Calculated properties

Task: estimate the PBEsol result for In4AlAs2P3 [Imm2].
Answer: m_h* (harmonic average over directions) 0.111 m_e, modulus of rigidity (Hill average) 32.03 GPa, Hill-averaged Young's modulus 82.63 GPa, Poisson's ratio (Hill) 0.290 and Vickers hardness (empirical model) 4.836 GPa

Task: estimate the PBEsol result for NaMgBN2 [I-4m2, tetragonal].
Answer: m_h* (harmonic average over directions) 1.425 m_e, modulus of rigidity (Hill average) 16.29 GPa, Hill-averaged Young's modulus 45.41 GPa, elastic modulus C11 89.20 GPa and elastic modulus C12 67.40 GPa

Q: What does r2SCAN give for ZrNbZn6 [P4/mmm, tetragonal]?
A: The formation enthalpy is -0.2 eV/atom.

Task: estimate the HSE06 result for Tl4GeSb2Te [I-42m] (remark: doubtful: it includes the strain energy of another functional's geometry).
Answer: formation enthalpy 0.1 eV/atom

Q: What does r2SCAN give for TaNiCu4 [F-43m, cubic]?
A: The V/N is 12 Å³/atom.

Task: estimate the PBEsol+SOC result for CaFeO4 [I41/a].
Answer: total magnetic moment per atom 0.0 Bohr magnetons per atom

Task: estimate the HSE06 result for Sr2Cd3O5 [Cmmm] (remark: doubtful).
Answer: calculated E_gap 0.5 eV

Q: What does AM05 give for AlB2-type VB2 (remark: without LO-TO splitting)?
A: The maximum zone-center phonon frequency (no LO-TO splitting) is 948 1/cm.

Task: estimate the SG4 result for LaAu3Cu2 [P6/mmm, hexagonal].
Answer: V/N 18 Å³/atom

Task: estimate the LDA result for Nb2Ru [P-3m1, trigonal].
Answer: formation enthalpy -0.2 eV/atom

Task: estimate the AM05 result for CoPdCu2N [P4/mmm] (-3% biaxial strain in the (001) plane).
Answer: V/N 11 Å³/atom

Task: estimate the HSE06 result for Y2PtCu [Amm2, orthorhombic].
Answer: V/N 22 Å³/atom

Task: estimate the PBEsol result for PdC2 [Pa-3] (on the lattice of PdN2).
Answer: D(E) averaged from about 0.4 eV below to about 0.4 eV above E_F 0.306 states/eV per atom

Task: estimate the PBEsol result for Al2PAs [C2/m, monoclinic].
Answer: lowest optical phonon frequency at Γ (imaginary shown as negative) 59.14 1/cm, isotropic average of the lattice thermal conductivity tensor at 300 K 25.14 W m⁻¹ K⁻¹ and isotropic average of the lattice thermal conductivity tensor at 300 K in the absence of isotopic disorder 25.14 W m⁻¹ K⁻¹

Task: estimate the revTPSS result for RuCuAl2 [R3m, rhombohedral] (in the AgCuAl2 lattice).
Answer: D(E) averaged from about 0.2 eV below to about 0.2 eV above E_F 0.551 states/eV per atom

Task: estimate the PBEsol result for ZrVP [P-62m, hexagonal].
Answer: formation enthalpy -1.1 eV/atom